DFT results

* UCoSb in F-43m: MACE-MPA-0 (machine-learned potential) E_form -0.35 eV atom⁻¹
* BaMn₂Si₂ in #139: DFT-r2SCAN (remark: doubtful: it relaxed to a cell whose proportions differ from the given one's by over 8%) lowest zone-center optical phonon frequency (negative if imaginary) 122.0 cm^-1
* InAsS in C2/m: r²SCAN+D3(BJ) E_form -0.46 eV atom⁻¹
* BaSrRh2O6 in P3m1, +1.2% biaxial strain in the (0001) plane: DFT-PBEsol near-Fermi-level density of states (DOS, window half-width ≈ 0.2 eV) 0.577 states/eV per atom, energy relative to the unstrained structure 1.617 meV per atom, mean biaxial stress (tension positive) 1.825 GPa
* γ-InSe in R3m: r²SCAN+SOC (remark: doubtful: it includes the strain energy of another functional's geometry) relative energy vs. the P63/mmc polymorph 0.28 meV per atom
* La2ZnPtO6 in P21/c: DFT-PBEsol elastic Debye temperature θ_D 349.5 K
* Ag₂GeTe₃ in #36, -1.5% biaxial strain in the (100) plane: CHGNet 0.3.0 (machine-learned potential) (remark: doubtful: it relaxed to a cell whose proportions differ from the given one's by over 8%) volume 31.1 Å³/atom
* AuAl in #11, +0.5% uniaxial strain along [001]: HISS volume 16.9 Å³/atom